| Compound | Symmetry | Functional | Remark | net magnetic moment μ [Bohr magnetons per atom] |
|---|---|---|---|---|
| NiMg2H4 | Imm2 | r²SCAN | - | 0.0 |
| Si2Se | Cmcm | rev-vdW-DF2 | - | 0.0 |
| Ti3Tc2Al | Fd-3m | r²SCAN | - | 0.0 |
| Cu6BiO8Br | Fm-3m | r2SCAN+U | - | 0.0 |
| AgAlTe2 | I-42d | r²SCAN | - | 0.0 |
| CrVO4-type VPO4 | Cmcm | r2SCAN+U+rVV10 | - | 0.0 |
| Ir3Sc4 | R-3m | r²SCAN | - | 0.0 |
| V3SnLi2O8 | Cc | r2SCAN+U+rVV10 | the magnetic order is undecided | 0.4 |
| CaLi2SiSe4 | I-42m | r2SCAN+rVV10 | - | 0.0 |
| Al2CeSi2 | P-3m1 | r²SCAN | the magnetic order is undecided | 0.2 |
| AlIn3P4 | I-42m | r²SCAN | - | 0.0 |
| Rb2NaTaSe4 | Fddd | r2SCAN+rVV10 | - | 0.0 |